First-principles data

Formula & Case & Method & Remark & Chlorine–tantalum bond length [Å] & Chlorine–rhodium bond distance to the surface [Å] & Height h above the top non-H atom of the adsorbate-free slab [Å] \\
\hline
bare Rh(111) & Cl atom (in Cl4Ta; bonded to Ta, and to Rh of the surface; one of 3 alike) of the adsorbed product of the step TaCl5 → TaCl4* + Cl*, coverage 1.01 per nm² & r2SCAN+rVV10 & the product may have lower forms & 2.45 & 2.44 & 2.5 \\